HSE06 hybrid DFT predicts that Co incorporated on the Mg sublattice (Co(Mg)) in ordered Mg0.75Cd0.25Te (P-43m, cubic) (an ordered alloy) has a nearest-neighbor Co-Te distance (charge state 0) of 2.66 Å, a Co off-site displacement, q = 0 of 0.01 Å, a nearest-neighbor Co-Te distance (charge state -1) of 2.63 Å and a Co off-site displacement, q = -1 of 0.14 Å.